crystal, space group, system, method, remark, result
MgCd₂STe₂, Cm, -, GGA-PBEsol, -, CBM effective mass 0.12 mₑ
rock-salt strontium monosulfide(0 0 1), -, film 14.9 angstroms in thickness, DFT-LDA, -, E_vac − E_VBM 4.8 eV
Sc2Cr2CSi2, C2/m, -, HSE12s, -, average DOS within approximately ±0.2 eV of the Fermi level 0.212 states/eV per atom
InAl₂BP₄, Amm2, "germanium substituting for boron, site fraction 1/4", DFT-LDA, doubtful: it includes the strain energy of another functional's geometry, energy of substitution -0.9 eV